Simulation summary

## tetragonal VGa3 (I4/mmm), (100) slab, 9.2 Å thin film
PET-OMat-S (machine-learned potential) results
surface energy: 1.26 J/m2

## tetragonal AlSb (P42/mnm), (100) slab, 11.2 Å thin film
HSE06 results
electron affinity: 4.60 eV
experiment: AlSb (zincblende, F-43m): electron affinity 3.65 eV

## monoclinic Sr5N2Se2 (C2/m)
PBEsol results
formation energy: -1.21 eV/atom

## CaF2 (Pnma), W substituting for Ca, 1 in 8
DSH results
remark: doubtful
calculated widest gap near the Fermi level: 5.666 eV
experiment: undoped CaF2 (Fm-3m): band gap 12.0 eV (approximate value)

## tetragonal ScMn4Al8 (I4/mmm), neutral Al-on-Mn antisite, 26-atom cell, μi = μi(pure element)
PBEsol results
formation energy: 0.45 eV

## BeZn2Se2Te (P3m1), (11-20) surface, 8.0 Å film
HSE12s results
electron affinity: 3.18 eV

## orthorhombic CsRbNiBi2 (Cmcm)
PET-OMat-S+D3(BJ) (machine-learned potential) results
transverse speed of sound in a polycrystal: 1.175 km/s
elastic Debye temperature: 118.2 K

## ZrIBr2 (Amm2), Cl substituting for I, 1 in 8
r²SCAN+D3(BJ) results
lattice constant a: 6.343 Å
lattice constant b: 12.42 Å
lattice constant c: 6.892 Å
mean distance from the doped site to its 2 nearest neighbours: 2.537 Å
change in volume per atom: -1.492 %

## Sc3Se2S (Immm), (001) surface, 17.1 Å film
PBEsol results
work function: 3.25 eV

## hexagonal K4Na2AsBi (P-6m2), substitutional Se impurity at the Bi site, on 1 of 4 sublattice sites
r2SCAN results
remark: doubtful: the moment doesn't fit the electron count, so bands are partly filled on this k-mesh
net spin moment of the cell: 0.500 μB
largest spin moment on one atom: 0.005 μB

## trigonal BaSrCu2Si2 (P-3m1), (11-20) slab, 6.1 Å thin film
PBEsol results
work function: 3.00 eV

## tetragonal Sc3NiZn2 (P4/mmm), (110) slab, 6.8 Å thin film
HISS results
remark: doubtful: it includes the strain energy of another functional's geometry
surface energy: 1.48 J/m2

## trigonal BaSr2Zr2PbO9 (P3m1)
mBEEF results
calculated band gap: 3.35 eV

## InNiGe (F-43m), (110) surface, 8.4 Å film
r2SCAN results
surface energy: 1.03 J/m2

## Bi3CuSiSe7 (P63)
PBEsol+D3(BJ) results
calculated band gap: 1.04 eV

## rhombohedral Ti3Rh4Au (R-3m), (10-10) slab, 6.3 Å thin film
HISS results
calculated band gap: 0.00 eV

## trigonal CuZnOS (P3m1)
PBEsol+DMFT results
largest lasting moment of a d shell in the paramagnet: 0.038 μB
largest instantaneous moment of a d shell: 0.543 μB
mass enhancement of the quasiparticles: 1.038

## rhombohedral AuIn2Sn2Sb (R-3m)
LDA results
remark: doubtful
density of states within about 0.4 eV of the Fermi level: 0.501 states/eV per atom

## monoclinic CsInBr2 (C2/c), (001) slab, 10.0 Å thin film
HSE06 results
calculated smallest direct gap: 2.981 eV

## orthorhombic Pt4CuAl3 (Fmmm), (100) slab, 7.9 Å thin film
r2SCAN results
mean distance to the nearest neighbour: 2.527 Å
distance between the film's outermost nuclei: 6.279 Å
shortest distance between two atoms: 2.458 Å

## orthorhombic HfTi2Se (Cmcm), (110) slab, 9.9 Å thin film
MS-PBEl results
remark: doubtful: it includes the strain energy of another functional's geometry
surface energy: 1.93 J/m2

## hexagonal Pd3B (P6322)
PET-OMAD-S (machine-learned potential) results
bulk modulus: 194 GPa

## tetragonal Fe6Co (I4/mmm), (001) slab, 9.8 Å thin film
BEEF-vdW results
density of states within about 0.2 eV of the Fermi level: 0.776 states/eV per atom
spin polarisation near the Fermi level: -52.54 %
largest spin moment on one atom: 2.900 μB

## trigonal SrMgAl3Si (P3m1)
PET-MAD-S 1.6 (machine-learned potential) results
transverse speed of sound in a polycrystal: 3.152 km/s
elastic Debye temperature: 374.8 K